First-principles data

crystal  symmetry  system  theory  remark  work function φ [eV]
Co4Pt3  I4/mmm  (100) surface, 5.3 Å film  PBEsol  doubtful: the cells may differ in a second way, such as a distortion that only some of them made, so their differences needn't come from the stated change  5.07
Co1 Ni1 Zr2 (010) surface  #11  8.0 Å slab  vdW-DF3-opt1  -  4.17
Ni8 Ta5 (10-11) surface  #166  8.1 Å slab  vdW-DF3-opt2  -  4.76
Ga1 Hf4 Zn1 (101) surface  #124  4.0 Å slab  rev-vdW-DF2  -  4.01
BaPtAuBiSb  P21/m  (010) surface, 9.6 Å film  r2SCAN+SOC  -  3.71
Ga5 Ge1 (010) surface  #65  11.9 Å slab  vdW-DF3-opt2  -  4.45
In3 Te2 (11-20) surface  #166  6.5 Å slab  vdW-DF3-opt1  -  4.41
As2 La4 S1 Te1 (110) surface  #74  6.1 Å slab  r2SCAN  -  2.78
Hf4NiGe4  C2/m  (110) surface, 6.9 Å film  PBEsol  -  4.50
Ca4 La1 Se5  -  (001)-oriented slab, approximately 15 Å thick, {100} in cubic notation  HSE06  -  2.50
Cu4Al  P-3m1  (0001) surface, 20.3 Å film  vdW-DF3-opt1  doubtful  5.20
Cu2 Pd1 Sc2  -  (110)-oriented slab, roughly 12 angstroms thick, using the ordered phase's crystallographic axes, outermost copper atoms replaced by silver  HSE06  -  4.01
Ag1 Al3 Cu1 (10-10) surface  #164  11.0 Å slab  r2SCAN+SOC  -  4.57
MoSi2-type Au2Al (100) surface  -  11.7 Å slab  PBEsol  -  4.64
S1 Sb4 Sc5 (100) surface  #139  8.1 Å slab  v2-sregTM  -  4.01
As1 Pd1 Rh1 (100) surface  #129  7.7 Å slab  HSE06  -  4.65
Cu1 Ga1 V2 (010) surface  #11  9.4 Å slab  HISS  -  3.81
Ru1 Se1 Sn1 (010) surface  #14  9.4 Å slab  HSE06  -  4.60
Ba1 Co1 O8 V2 (10-10) surface  #147  13.4 Å slab  PBEsol  -  6.72
In1 La4 Te3 (100) surface  #139  6.4 Å slab  r2SCAN  -  3.18
S1 Y1  -  (001)-oriented slab, ≈11 Å thick, Y → Lu substitution at the outermost Y sites  HSE12s  doubtful: this k-mesh is coarse for a metal  2.12
Fe1 V2 W1 (110) surface  #225  6.2 Å slab  PBEsol  doubtful  4.84
Cu2 Gd1 Ge2 (100) surface  #139  4.0 Å slab  HSE03  -  4.26
Pt2GeSi  Pmma  (100) surface, 4.9 Å film  PBEsol  doubtful: the k-mesh, or the interpolation on it, may be too coarse  5.01